vdW-DF3-opt1 run on Co2RhNiAgAl5 (space group Amm2) (remark: doubtful: it includes the strain energy of another functional's geometry) finished: energy of mixing from Co2RhNi2Al5 and Co2RhAg2Al5 in the Amm2 structure = 14.56 meV/atom